formula  symmetry  system  theory  remark  solute–vacancy binding energy (positive = attractive) [eV]
WSi<sub>2</sub> (tungsten disilicide)  I4/mmm  indium diffusion by exchange with a vacancy, on the Si sublattice, in a pair with one Si vacancy  DFT (r2SCAN)  not checked against measurements; may not be converged with the cell's size  0.19